Computed values

Within r2SCAN, the (100) surface of Ti2Se in Pnnm (ending in Se over TiSe) is found to have a tensile surface stress averaged over directions of 0.8 N/m.
The P$_{Zn}$ defect in ordered RbZnAs$_{0.5}$P$_{0.5}$ in P$\bar{6}$m2, No. 187 (position 1c, fractional coordinates 1/3, 2/3, 0, growth conditions minimizing the defect's E$_f$) was studied in r2SCAN+rVV10 with HSE06 band edges (remark: further charges may be stable), where its formation energy with Fermi level in mid gap equals 1.47 eV.